crystal	case	theory	longitudinal modulus M passed to AMSET [GPa]
orthorhombic ZnAs	temperature: 600, carriers: electrons, doping: 19	strained cells' stresses (r²SCAN+rVV10)	136